Computed values

compound, case, method, remark, stable charge with the Fermi level at the VBM of orthorhombic Hf0.5Zr0.5O2 [e], stable charge with the Fermi level at the CBM of orthorhombic Hf0.5Zr0.5O2 [e]
an O vacancy near the interface of orthorhombic Hf0.5Zr0.5O2(100) on amorphous Al2O3, "2.1 Å into the orthorhombic Hf0.5Zr0.5O2 from interface 1, at a site bonded to 2 Hf + 1 Zr", HISS, one site in one model; shallow levels aren't counted, 2, -2
V_O–2H complex near the o-Hf0.5Zr0.5O2(100)/a-SiO2 interface, "orthorhombic Hf0.5Zr0.5O2 side, distance to interface 1 = 3.0 Å", TASK, one site in one model; shallow levels aren't counted; the passivant doesn't stay bonded at the defect; a nearby site is lower; a lower state of another sort isn't counted; its depth differs with its charge, 4, -2